When a C atom (in C2H4O; bonded to H, O and C, and to O of the surface) of reacted MeCHO (inserted into a surface Si-O bond) on dried a-SiO2 with strained, exposed Si atoms and 1.4 free OH groups per nm² (surface concentration Γ = 0.69 nm⁻²) is calculated with r2SCAN on r2SCAN+rVV10 geometries (remark: one small patch, and a learned potential made the glass; the surface is metastable, as it has a lower form; other products may be lower), the initial-state Bader charge of C (no core hole) is 1.07 e, the QTAIM charge of C in the presence of the core hole, including the hole's charge is -0.03 e and the Bader electrons gained by the adsorbate upon core-hole creation (overestimates the charge transfer) is 0.63. When the etch step *AuCl2 + *Cl → AuCl3(g) (the Au is an adatom, and takes Cl from the terrace) on Au(111) with a terrace Cl density of 5.2 per nm² (surface unit cell of 1.16 nm²) is calculated with transition-state theory on rev-vdW-DF2//r2SCAN+rVV10 (remark: not checked against measurements; the products lie above the transition state; the saddle may be that of another motion), the decimal logarithm of the rate constant for surmounting the barrier (s⁻¹) at T = 25 °C is -0.7, the decimal logarithm of the rate constant for surmounting the barrier (s⁻¹) at T = 250 °C is 4.9 and the decimal logarithm of the rate constant for surmounting the barrier (s⁻¹) at T = 600 °C is 8.0. We ran LAK on r2SCAN geometries on an O atom (neighbours Ga at 1.90 Å (which has 4 O), Ga at 1.91 Å (4 O), Ga at 2.00 Å (5 O); 2.62 Å from the defect) at an O vacancy (charge +1; the missing O was bonded to 3 Ga; nearest metals Ga at 1.8 Å, Ga at 1.8 Å, Ga at 1.9 Å, Ga at 3.4 Å and Ga at 3.5 Å) in amorphous Ga2O3 (remark: a learned potential made the glass; this form is never the stable one in HSE06) and found that its Ns↑ − Ns↓ in the atom's PAW sphere is 0.008 electrons and its l = 1 projected spin population in the atom's PAW augmentation sphere is 0.067 electrons. When fcc Rh Σ3(112)[1-10] symmetrical tilt grain boundary with C solute (A = 0.71 nm² per solute) is calculated with r2SCAN meta-GGA (remark: not checked against measurements), the solute segregation energy at the fracture surface, lowest-energy site of both surfaces, relative to an interstitial site in bulk Rh (negative means attraction to the surface) is -1.16 eV.